Computed values

When an O vacancy with Mg in place of Hf beside it near the interface of amorphous HfO2 on amorphous SiO2 (in the amorphous HfO2, 0.3 Å away from interface 1) is calculated with hybrid DFT (HSE06) (remark: one site in one model; this method missed its lab check), the ε(0/-2) − E_VBM, a-HfO2 is 4.43 eV.